CaNSnY2 in P4/mmm, no. 123 was studied in PET-MAD-S 1.6 (machine-learned potential), where its polycrystalline shear modulus in the Voigt-Reuss-Hill approximation equals 60.63 GPa, its Young's modulus E in the Hill approximation equals 144.2 GPa, its elastic constant C11 equals 162.4 GPa, its elastic constant C12 equals 51.52 GPa, its elastic constant C13 equals 34.95 GPa and its elastic constant C33 equals 133.9 GPa.